DFT results

[HSE06] BiAuBa2 [#225]: calculated minimum direct energy gap = 1.18 eV, calculated fundamental gap including spin–orbit effects = 0.58 eV
[r2SCAN+rVV10] Al2ZnSe2S2(1 0 0) surface [#5]: ionization energy = 6.26 eV